r²SCAN+D3(BJ) run on Hf2ZrSnSe8 (space group P3m1), S substituting for Se (site 2 of 8), 1 in 24 finished: unit-cell edge length a = 3.772 angstrom, c-axis lattice parameter = 24.80 angstrom, average bond length at the dopant site (3 nearest neighbors) = 2.562 angstrom, ΔV/V (per-atom volumes) = -0.444 %
PBEsol run on Fe5Pt2Pd2Ni (space group P4mm), (110) surface, 3.7 Å film finished: work function φ = 4.9 eV
r²SCAN+D3(BJ)-ATM run on ZrP2O6F2 (space group P-3m1), sheet, 2 layers finished: ionization potential (IP) = 8.3 eV
SCAN+rVV10 run on wolframite-type magnesium molybdate, Pd substituting for Mo, 1 in 4 finished: M_tot per cell = 2 μB, largest local magnetic moment (spin contribution) = 0.663 μB
r²SCAN+D4 run on CaCuO2 (space group P4/mmm), S substituting for O, 1 in 16 finished: substitution energy = 3.1 eV
r2SCAN run on (100)-oriented TiSiC2 surface (space group P-4m2), 14.3 Å film finished: electron affinity = 3.7 eV
r²SCAN+rVV10 run on Tl2InTiCl6 (space group R-3), Pt substituting for Ti, 1 in 4 (remark: doubtful: the reference from which the result counts may be unsound) finished: substitution energy = 4.8 eV
HSE06 run on Zr6ZnN (space group P-1), Nb substituting for Zr (13-fold site), 1 in 18 finished: density of states N(E) averaged over approximately EF ± 0.4 eV = 0.595 states/eV per atom
HISS run on Y2PdAg (space group P4/mmm), neutral Pd vacancy, 32-atom cell finished: density of states N(E) averaged over approximately EF ± 0.4 eV = 0.577 states/eV per atom
PBEsol run on HgZn2S3 (space group Fdd2) (remark: without LO-TO splitting) finished: highest-frequency Γ mode without LO–TO splitting = 331 1/cm
r2SCAN run on CrIr7 (space group Fm-3m), Ni substituting for Cr, 1 in 4 (remark: doubtful) finished: unit-cell edge length a = 7.651 angstrom, average bond length at the dopant site (12 nearest neighbors) = 2.707 angstrom, ΔV/V (per-atom volumes) = -0.335 %
LDA run on YCuO2 (space group C2/m) finished: calculated VBM–CBM gap = 2.7 eV [experiment: YCuO2 (phase not stated): optical gap = 3.5 eV]